Computed values

DFT-PBE gives the (10-10) surface of hcp Ru (P63/mmc) (9.4 Å film) a density of electronic states g(E) within roughly 0.2 eV on either side of the Fermi level of 1.304 states/eV per atom.